HCl-mediated Hf–O bond scission in the HfO2 model cluster Hf(OH)3-OHf(OH)3 in water (3 more waters included explicitly, 1 mol dm⁻³ etchant with its components already associated, metal first takes up the new ligand) was studied in ωB97M-V/C-PCM//B3LYP-D4 (remark: this method missed its lab check; the change with temperature is unreliable; the metal has fewer neighbors than in many solids, so may react far more easily than its film; the metal may hold too few waters; ωB97M-V's barriers on metals are below measured ones; forms with a further bridge, which can be much lower, were left out), where its common logarithm of the transition-state theory (TST) rate per bond per second with 1 molar pre-associated etchant at 80 °C equals 3.6.
An Ir_Ga center in indium gallium zinc oxide (InGaZnO4) [P2/m] (ordered-cation model, N↑ − N↓ equivalent to 1 μB at q = +1 and 2 μB at q = 0) was studied in DD-r2SCAN (remark: a lower electronic state was found; such values missed their lab check), where its E_rel (q = +1, from the q = 0 geometry) equals 1.23 eV, its SHR in charge state +1, from the geometry of charge state 0 equals 26, its effective vibrational energy ħΩ of the charge +1 state along the +1/0 configuration coordinate equals 45 meV, its E_rel (q = 0, from the q = +1 geometry) equals 1.24 eV, its SHR in charge state 0, from the geometry of charge state +1 equals 31 and its effective vibrational energy ħΩ of the charge 0 state along the +1/0 configuration coordinate equals 36 meV.
Within HSE, the (v_O + v_O) complex in monoclinic gallia (first O site 3-coordinate by Ga, mean 1.91 Å, second O site 4-coordinate by Ga, mean 2.01 Å, spin-only moments 1 μB (charge +3) and 0 μB (charge +2), charge +2 in a higher-lying local minimum) (remark: one charge is never the lowest (negative U); the pair isn't bound at some charges) is found to have an offset ΔQ of the potential energy curve minima for charge states +3 and +2 of 5.17 amu^½ Å and a largest atom displacement on changing charge state, +3/+2 of 0.53 Å.
Within r2SCAN+rVV10, the band of the bend of OH bonded to two Al (the 3rd highest in wavenumber of 3 such; 2 modes per cell) at the reacting site before the step O-H* + MoF6 → O-MoF5* + HF on hydroxylated α-Al2O3(0001), with 15.3 bridging OH per nm² (1.4 nm² cell) (remark: not checked against measurements; less sure, as it couples to atoms that were held) is found to have an IR intensity per cell from the dynamic dipole normal to the surface of 4.6 km/mol.
Within RPBE ΔSCF on r2SCAN+rVV10 geometries, a Cl atom (bonded to Si and Co of the surface) of reacted GeCl4 (split into Cl3Ge (on Co and Si) and Cl (on Co and Si)) on clean Si-Co-Si trilayer-terminated CoSi2(111) (areal coverage of 0.91 per square nanometer) (remark: its lab check passed, but had no case like this; other products may be lower) is found to have a binding energy of the Cl 2p3/2 photoemission line (zero at the Fermi level, calibrated using one measured line) of 198.84 eV.
Within HSE06//r2SCAN+rVV10, dimerized Si0.5Ge0.5(100) (2×1) with one Cl at each end of every dimer, after O adsorption at an areal density of 19.6 atoms per nm² (1.23 nm² surface cell) (remark: a rebuilt layer, which a real surface needn't reach; one random arrangement of the alloy; r2SCAN+rVV10 missed its lab check on level shifts) is found to have a vacuum level shift relative to the unmodified surface, referenced to the electrostatic potential deep in the slab of -0.43 eV.
Within rev-vdW-DF2, cyclo[CH(O)CH2CHCHCHCHCH2CH](ads) on Cu(111) (remark: this method missed its lab check) is found to have a formation energy relative to H2O(g), CH4(g) and H2(g) of 9.22 eV.
Within ωB97M-V/SMD//B3LYP-D4, the combined attack of HF and H3O⁺ on a GeH2(SiH3)-OH cluster representing SiGe with Ge–O bond rupture in aqueous medium (associative mechanism, 3 additional explicit waters, preformed etchant complex at 1 mol/L) (remark: this method missed its lab check; no saddle was found, so a constrained structure stands in for it) is found to have an electronic energy change from the isolated reactants to the first TS (germanium–fluorine bond formation and hydrogen transfer) of -28.2 kJ mol⁻¹ and an electronic energy of the germanium–oxygen bond cleavage transition state (TS2) referenced to the infinitely separated reactants of -40.7 kJ mol⁻¹.